We ran r2SCAN+U on V4NiCuO12 (C2, #5) (remark: the magnetic order is undecided) and found that its magnetic moment per atom is 0.17 μB per atom.

When WBa2O5 (Pnma, #62) is calculated with phonons at Γ and the response to a field (r2SCAN), the effective polar phonon frequency in energy units is 54 meV.